Hf3B2 (space group P4/mbm) / LAK / average DOS within approximately ±0.2 eV of the Fermi level 0.863 states/eV per atom
Sc5Sb4S (space group I4/mmm) / r2SCAN / average DOS within approximately ±0.2 eV of the Fermi level 0.263 states/eV per atom / polycrystalline shear modulus in the Voigt-Reuss-Hill approximation 44.96 GPa / aggregate Young's modulus Y (VRH) 112.0 GPa / elastic stiffness constant C11 127.2 GPa / elastic stiffness constant C12 64.40 GPa / elastic stiffness constant C13 27.10 GPa
NbCdI4 (space group C2/m), applied [001]–[010] shear of +1.5% / LDA / calculated band gap 0.00 eV
Al3N2As (space group I-4m2), +0.75% biaxial strain parallel to (001) / r2SCAN / out-of-plane strain ε_⊥ for the (001) orientation -1.089 %
BeP2 (space group P21/c), under 2.5 GPa pressure / mBJ / hole eff. mass (directional harmonic avg.) 0.498 m_e
InNbO4 (space group P2/c), -1.6% uniaxial strain along [100] / PBEsol / CBM effective mass 1.12 m_e
Fe5Ga4Si (space group P4/mmm), constrained to the Fe5Al4Si lattice / HSE06 / calculated band gap 0.00 eV
Heusler MnCo2Si (space group Fm-3m), +2.4% biaxial strain parallel to (001) / HSE06 / net magnetic moment μ 1.27 Bohr magnetons per atom [experiment: unstrained MnCo2Si (Fm-3m): saturation moment per atom = 1.27 μB (ground state)]